Fe2CoNi4 (#139) by DFT (PBEsol) => bulk modulus B 208 GPa
Pt3TiNi2Al9 (#146) by SevenNet-l3i5 (machine-learned potential) => bulk modulus B 122 GPa
Hf3Pd4Si4 (#71) by PET-MAD-S 1.6 (machine-learned potential) => bulk modulus B 173 GPa
CdHg3S2TeSe (Amm2) by PET-MAD-S 1.6 (machine-learned potential) => bulk modulus B 48 GPa
Fe3Ga2 (#166) by MACE-MPA-0 (machine-learned potential) => bulk modulus B 114 GPa
Pt4NiPd3Au4Ga4 (#107) by DFT (PBEsol) => bulk modulus B 196 GPa
Sc5RhAu4 (P4/mmm) by PET-OMat-S (machine-learned potential) => bulk modulus B 109 GPa
GeCr2VSe6 (#146) by MACE-MPA-0 (machine-learned potential) => bulk modulus B 57 GPa